First-principles data

With PBEsol ΔSCF on r²SCAN+rVV10 geometries, we obtain for an F atom (bonded to Zr of the surface; F-surface Zr 2.20 Å) of reacted NF3 (split into NO (with O from the slab, with no bond to the surface) and 3 × F (on Zr)) on ZrO2(-111) (monoclinic, hydroxylated, bridging OH at 4.5 nm⁻²) (areal coverage of 0.75 per square nanometer) (remark: not checked against measurements; other products may be lower; less sure, as electrons probably drifted into a level that the hole pulls down) a F 1s XPS chemical shift referenced to the F atom bonded to N in the free NF3 molecule of -5.95 eV.

With HSE06 ΔSCF on r²SCAN geometries, we obtain for a hafnium–fluorine defect pair (Hf_Si–F_O) in α-quartz silicon(IV) oxide (charge +1, atom: F with 1 Si at 1.59 Å, part of the defect) (remark: such values missed their lab check, which had only other elements) a F 1s core-level shift with respect to F_O in the +1 charge state of -3.29 eV.

With PBEsol ΔSCF on r²SCAN+rVV10 geometries, we obtain for an F atom (bonded to Al of the surface) of reacted CF2 (split into CF (on Al and O) and F (on Al)) on clean (0001) face of Al2O3 in the alpha phase (areal coverage of 0.73 per square nanometer) (remark: not checked against measurements; other products may be lower) a F 1s XPS chemical shift referenced to the F atom bonded to C in the free CF2 molecule of -5.83 eV.

Calculations on an F atom (bonded to Hf; one of 2 alike) of intact adsorbed HfF4 on HfO2(-111) (monoclinic, hydroxylated, 2.3 terminal OH nm⁻² + 2.3 bridging OH nm⁻²) (areal coverage of 0.76 per square nanometer) with HSE06 ΔSCF on r²SCAN+rVV10 geometries (remark: not checked against measurements) yield a F 1s XPS chemical shift referenced to the F atom bonded to Hf in the free HfF4 molecule of -3.31 eV.

Calculations on an F atom (in F3S; bonded to S; one of 3 alike) of reacted SF4 (split into F3S (on Ru) and F (on Ru)) on O-precovered Ru(0001) (0.25 ML, hcp sites, 2×2) (areal coverage of 0.99 per square nanometer) with RPBE ΔSCF on r²SCAN+rVV10 geometries (remark: not checked against measurements; other products may be lower) yield a ΔEB(F 1s) vs. the mean for inequivalent S-bound F in SF4(g) after adding the work function Φ of the adsorbate-free surface of -2.70 eV.

With r²SCAN ΔSCF, we obtain for Ga on Si's site next to interstitial F in diamond cubic Si [Fd-3m] (charge 0, atom: F with 1 Si at 1.66 Å and 1 Ga at 1.99 Å, part of the defect) (remark: such values missed their lab check, which had only other elements; one k-point can split like atoms by about 0.3 eV) a F 1s core-level shift with respect to the fluorine interstitial in the +1 charge state of -1.52 eV, a F 1s BE shift due to initial-state effects, relative to the F_i defect at q = +1 of -1.57 eV and a core-hole screening contribution to the F 1s binding-energy shift with respect to the fluorine interstitial with charge +1 of 0.05 eV.